Compound & Symmetry & Case & Method & Remark & Result \\
\hline
Os & P63/mmc & free-standing 0.95 nm diameter [10-10] nanowire, 24 atoms per repeat & r2SCAN meta-GGA & magnetic here, unlike the bulk, perhaps spuriously; functionals differ widely on its moments & density of states at the Fermi level 0.707 states/(eV atom) \\
molybdenum phosphide (MoP) & P$\bar{6}$m2, #187 & free-standing (0001) slab, 0.8 nm thick,, 5 atomic layers, symmetric Mo termination & r2SCAN meta-GGA & magnetic here, unlike the bulk, perhaps spuriously; functionals differ widely on its moments & density of states at the Fermi level 0.692 states/(eV atom) \\
Mo & Im-3m & free-standing 0.63 nm thick (100) film, 4 atomic layers, with 10.1 N atoms/nm² adsorbed in an ordered layer on the top face & PBEsol on rescaled r²SCAN geometries & functionals differ widely on its moments & density of states at the Fermi level (per atom of the conductor) 1.49 states/(eV atom) \\
Al & Fm-3m & free-standing 1.2 nm thick (100) film, 6 atomic layers & PBEsol on rescaled r²SCAN geometries & - & density of states at the Fermi level 0.415 states/(eV atom) \\
ruthenium silicide (RuSi) & Pm$\bar{3}$m, #221 & ruthenium atoms randomly occupying silicon lattice sites, 12% of Si sites, equivalent to 6.1 per 100 total lattice sites & DFT (PBEsol) & - & density of states at the Fermi level 0.34 states/(eV atom) \\
Rh & Fm-3m & randomly placed Si atoms on Rh sites, 2.9 per 100 lattice sites & r²SCAN on PBEsol geometries & - & density of states at the Fermi level 1.1 states/(eV atom) \\
titanium silicide (TiSi) & Pnma, #62 & free-standing (001) slab, 0.5 nm thick,, 8 layers of atoms, each face ending in silicon and titanium, cut 1.13 Å above the Si/Ti layer beneath & PBEsol on rescaled r²SCAN geometries & - & density of states at the Fermi level 0.716 states/(eV atom) \\
tantalum nitride (TaN) & P$\bar{6}$m2, #187 & silicon atoms randomly occupying tantalum lattice sites, 24% of Ta sites, equivalent to 11.8 per 100 total lattice sites & r²SCAN on PBEsol geometries & many defects may have changed form on relaxing & density of states at the Fermi level 0.17 states/(eV atom) \\
Pt & Fm-3m & free-standing 0.74 nm diameter [110] nanowire, 8 atoms per repeat & DFT (PBEsol) & functionals differ widely on its moments; another spin state competes & density of states at the Fermi level 1.92 states/(eV atom) \\
tungsten carbide (WC) & P$\bar{6}$m2, #187 & free-standing (10$\bar{1}$0) slab, 1.77 nm thick,, asymmetric slab of 14 atomic layers, C-terminated top surface & r2SCAN meta-GGA & magnetic here, unlike the bulk, perhaps spuriously; functionals differ widely on its moments; another spin state competes & density of states at the Fermi level 0.258 states/(eV atom) \\
amorphous Mo$_{54}$Si$_{36}$O$_{10}$ (a-Mo$_{54}$Si$_{36}$O$_{10}$) & - & melt-quench model & DFT (PBEsol) & a learned potential made the glass & density of states at the Fermi level 0.57 states/(eV atom) \\
Co & Fm$\bar{3}$m, #225 & free-standing (111) slab, 1.2 nm thick,, thickness of 6 atomic planes & r²SCAN on rescaled PBEsol geometries & - & density of states at the Fermi level 0.661 states/(eV atom) \\
intermetallic AuAl & P2$_{1}$/m, #11 & site-exchange disorder, chemical long-range order 0.00 on a scale from 0 for random to 1 for ordered & LDA on PBEsol geometries & the perfect host distorts too; the lattice partly rebuilt itself on relaxing; a cell changed shape, which a film might not allow; not fully relaxed & density of states at the Fermi level 0.29 states/(eV atom); energy above the perfect crystal 0.156 eV/atom \\
vanadium silicide (VSi$_{2}$) & P6$_{2}$22, #180 & free-standing (0001) slab, 0.63 nm thick,, thickness of 3 atomic planes & RPBE on rescaled r²SCAN geometries & - & density of states at the Fermi level 0.397 states/(eV atom) \\
WSi2 & I4/mmm & randomly placed P atoms on Si sites, 5.8 per 100 lattice sites, or 9% of the Si sites & LDA on PBEsol geometries & - & density of states at the Fermi level 0.18 states/(eV atom) \\
cobalt silicide (CoSi$_{2}$) & Fm$\bar{3}$m, #225 & free-standing (111) slab, 3.99 nm thick,, 39-atomic-layer slab, Si-terminated on both sides, unrelaxed spacing of 0.77 Å to the subsurface Co layer & PBEsol on rescaled r²SCAN geometries & - & density of states at the Fermi level 0.410 states/(eV atom) \\